At the HSE06 hybrid DFT level, Mg$_{4}$AuCu (I422, No. 97) shows a density of states within about 0.4 eV of the Fermi energy of 0.307 states/eV per atom. At the SCAN+rVV10 level, TaMo$_{2}$Se$_{2}$Te$_{4}$ (P3m1, No. 156) shows a density of states within about 0.4 eV of the Fermi energy of 0.484 states/eV per atom. According to r2SCAN meta-GGA, Li2ZnSi (P-3m1) has a density of states within about 0.4 eV of the Fermi energy of 0.072 states/eV per atom. At the TPSS level, TiTa$_{2}$NbC$_{4}$ (P4/mmm, No. 123) shows a density of states within about 0.4 eV of the Fermi energy of 0.321 states/eV per atom. At the DFT (PBEsol) level, an Ag$_{\mathrm{Pt}}$ center in PtPd$_{2}$Al (I4/mcm, No. 140) (substituted fraction x = 1/8) shows a density of states within about 0.4 eV of the Fermi energy of 0.552 states/eV per atom. At the HSE12 level, Au substituting for Co (11-fold site) in FeCo2Ge2 (Pmma) (1 in 12) shows a density of states within about 0.4 eV of the Fermi energy of 0.179 states/eV per atom, an electron spin polarization in an energy window around E$_{F}$ of 41.06 %, a total spin moment m$_{s}$ of the cell of 33.99 μB and a largest local magnetic moment (spin contribution) of 3.258 μB. At the HSE06 hybrid DFT level, an In$_{\mathrm{Al}}$ center in La$_{2}$PtAl$_{3}$ (R$\bar{3}$m, No. 166) (substituted fraction x = 1/12) shows a density of states within about 0.4 eV of the Fermi energy of 0.475 states/eV per atom. At the DFT (PBEsol) level, V$_{6}$ZnHgN (I4/mmm, No. 139) shows a density of states within about 0.4 eV of the Fermi energy of 0.923 states/eV per atom and an enthalpy of mixing ΔH$_{mix}$ from the P4/mmm end members V$_{6}$Zn$_{2}$N and V$_{6}$Hg$_{2}$N of 5.625 meV/atom. According to SOGGA, ScNi$_{2}$Ag (P4/mmm, No. 123) has a density of states within about 0.4 eV of the Fermi energy of 0.411 states/eV per atom. According to DFT-LDA, SrSbH (P1, No. 1) has a density of states within about 0.4 eV of the Fermi energy of 0.137 states/eV per atom. At the GFN1-xTB (tight binding) level, a neutral V$_{\mathrm{W}}$ center in TiW$_{2}$NbSe$_{8}$ (P$\bar{6}$m2, No. 187) (36-atom simulation cell) (remark: doubtful: it relaxed to a cell whose proportions differ from the given one's by over 8%) shows a density of states within about 0.4 eV of the Fermi energy of 0.780 states/eV per atom. At the r2SCAN meta-GGA level, Y$_{8}$Bi$_{3}$SbTe$_{4}$ (R$\bar{3}$m, No. 166) shows a density of states within about 0.4 eV of the Fermi energy of 0.409 states/eV per atom. At the r2SCAN meta-GGA level, an As$_{\mathrm{Si}}$ center (site 2 of 2) in LaThPt$_{4}$Si$_{4}$ (C2/m, No. 12) (substituted fraction x = 1/12) shows a density of states within about 0.4 eV of the Fermi energy of 0.371 states/eV per atom. At the HSE06 hybrid DFT level, a Sn$_{\mathrm{Mg}}$ center (11-fold site) in Mg$_{4}$Ag$_{2}$Cu (R$\bar{3}$m, No. 166) (substituted fraction x = 1/16) shows a density of states within about 0.4 eV of the Fermi energy of 0.290 states/eV per atom. At the LAK level, ZrVMoGa4 (I-4m2) shows a density of states within about 0.4 eV of the Fermi energy of 0.481 states/eV per atom. At the DFT (PBEsol) level, a W$_{\mathrm{Zr}}$ center in Zr$_{2}$Cu$_{2}$GeSiP$_{2}$ (P$\bar{4}$m2, No. 115) (substituted fraction x = 1/8) shows a density of states within about 0.4 eV of the Fermi energy of 0.293 states/eV per atom. At the HSE06 hybrid DFT level, a neutral Si vacancy in MoSi (P4/nmm) (32-atom cell) shows a density of states within about 0.4 eV of the Fermi energy of 0.302 states/eV per atom. According to HSE06 hybrid DFT, MgZr$_{6}$Sn (P$\bar{6}$m2, No. 187) has a density of states within about 0.4 eV of the Fermi energy of 0.607 states/eV per atom. At the HISS level, Hf substituting for Pd in A15 V3Pd (Pm-3n) (1 in 8) shows a density of states within about 0.4 eV of the Fermi energy of 0.541 states/eV per atom. At the HSE06 hybrid DFT level, a neutral V$_{\mathrm{Sn}}$ center (site 2 of 5) in Au$_{4}$AgCu$_{2}$Sn$_{5}$ (P3m1, No. 156) (36-atom simulation cell) shows a density of states within about 0.4 eV of the Fermi energy of 0.321 states/eV per atom. At the HSE06 hybrid DFT level, Zn substituting for Au in Pd3AuBi6Sb2 (R-3) (1 in 4) shows a density of states within about 0.4 eV of the Fermi energy of 0.381 states/eV per atom. According to DFT (PBEsol), a Sn$_{\mathrm{Fe}}$ center in full-Heusler Co$_{2}$FeSi (12.5% Sn doping) has a density of states within about 0.4 eV of the Fermi energy of 1.034 states/eV per atom, an electron spin polarization in an energy window around E$_{F}$ of -63.93 %, a total spin moment m$_{s}$ of the cell of 38.66 μB and a largest local magnetic moment (spin contribution) of 2.778 μB. At the r2SCAN meta-GGA level, a Pd$_{\mathrm{Ti}}$ center in titanium(III) nitride (substituted fraction x = 1/27) shows a density of states within about 0.4 eV of the Fermi energy of 0.375 states/eV per atom. At the vdW-DF3-opt1 level, a neutral N interstitial in Sr2Mg2SiGe (P4mm) (24-atom cell) shows a density of states within about 0.4 eV of the Fermi energy of 0.265 states/eV per atom. At the HSE06 hybrid DFT level, an I$_{\mathrm{Te}}$ center (site 1 of 2) in Y$_{6}$GeTe$_{3}$Se$_{2}$ (C2/m, No. 12) (substituted fraction x = 1/9) shows a density of states within about 0.4 eV of the Fermi energy of 0.335 states/eV per atom. According to r2SCAN meta-GGA, Ti$_{3}$CrN$_{4}$ (R$\bar{3}$m, No. 166) has a density of states within about 0.4 eV of the Fermi energy of 0.355 states/eV per atom, an electron spin polarization in an energy window around E$_{F}$ of -14.12 % and a largest local magnetic moment (spin contribution) of 2.378 μB. At the r2SCAN meta-GGA level, hexagonal VWPt6 (No. 187) shows a density of states within about 0.4 eV of the Fermi energy of 0.776 states/eV per atom. At the BEEF-vdW level, Pb substituting for Sb in Zr5RuSb3 (P63/mcm) (1 in 12) shows a density of states within about 0.4 eV of the Fermi energy of 0.720 states/eV per atom. At the DFT-LDA level, a Pd$_{\mathrm{Co}}$ center in B2 CoGa (substituted fraction x = 1/16) shows a density of states within about 0.4 eV of the Fermi energy of 0.658 states/eV per atom, a total spin moment m$_{s}$ of the cell of 0.000 μB and a largest local magnetic moment (spin contribution) of 0.000 μB. At the r2SCAN meta-GGA level, a neutral V$_{\mathrm{Ge}}$ center (3-fold site) in Ge$_{2}$Si$_{5}$C$_{5}$ (P3m1, No. 156) (48-atom simulation cell) shows a density of states within about 0.4 eV of the Fermi energy of 0.181 states/eV per atom. At the DFT (PBEsol) level, a Ga$_{\mathrm{In}}$ center (site 2 of 2) in Mg$_{12}$RhIn$_{3}$ (P4/mmm, No. 123) (substituted fraction x = 1/6) shows a density of states within about 0.4 eV of the Fermi energy of 0.435 states/eV per atom. According to OFR2, NiHf (P31m) has a density of states within about 0.4 eV of the Fermi energy of 0.884 states/eV per atom.